Simulation summary

Q: What does r2SCAN meta-GGA give for EuCuSF in P4/nmm, tetragonal?
A: The rms displacement of Eu along c at 298 K is 0.090 Å, the square root of the mean-square displacement (MSD) of Eu along an axis normal to c at 298 K is 0.086 Å, the rms displacement of Cu along c at 298 K is 0.125 Å, the square root of the mean-square displacement (MSD) of Cu along an axis normal to c at 298 K is 0.142 Å, the rms displacement of S along c at 298 K is 0.097 Å and the square root of the mean-square displacement (MSD) of S along an axis normal to c at 298 K is 0.093 Å.